Simulation summary

regular O atom (as a self-trapping site) near the interface of amorphous Al2O3 on amorphous InGaZn4O7, d = 2.5 Å from interface 2 into a-InGaZn<sub>4</sub>O<sub>7</sub>, local coordination 3 × In by HISS (remark: one site in one model; shallow levels aren't counted) -> equilibrium charge state over the entire bandgap of amorphous InGaZn<sub>4</sub>O<sub>7</sub> 0.00 e